Within r2SCAN+rVV10//rev-vdW-DF2, the reaction Co(CH3C(O)CC(CH3)O)(acac)2* → Co(acac)2* + CH3C(O)CC(CH3)O* on Co/Si-terminated CoSi2(110) (acac: acetylacetonate) (remark: this method puts whole depositions too far uphill; the surface itself rearranges) is found to have a reaction energy (each species adsorbed separately) of -0.52 eV. Within r2SCAN with a full core hole, an O atom (neighbours Zn at 1.94 Å (which has 4 O), Zn at 1.97 Å (4 O), Zn at 1.98 Å (4 O), Zn at 2.05 Å (3 O); 2.85 Å from the defect) at an O vacancy (charge 0; the missing O was bonded to 4 Zn; nearest metals Zn at 1.3 Å, Zn at 1.7 Å, Zn at 1.8 Å, Zn at 2.9 Å and Zn at 3.5 Å) in amorphous Ga-Zn oxide (Ga:Zn = 1:5) (remark: such values missed their lab check; a learned potential made the glass) is found to have a shift of the onset of the O K-edge absorption (relative to the same atom without the defect) of -0.36 eV and a shift of the centroid of the O K-edge absorption (relative to the same atom without the defect) of 0.06 eV.